Computed values

With r2SCAN meta-GGA, we obtain for ordered InTe0.5S2.5 [No. 1] a bulk modulus B of 18 GPa.

Calculations on InAu7Ge2 [I4/mmm] with r2SCAN meta-GGA yield a bulk modulus B of 110 GPa.

With PET-OMat-S (machine-learned potential), we obtain for Mg4Zn4SeTe7 [Pmm2] a bulk modulus B of 39 GPa.

With MACE-MPA-0 (machine-learned potential), we obtain for FeAg4Pd2Cu2 [No. 8] a bulk modulus B of 110 GPa.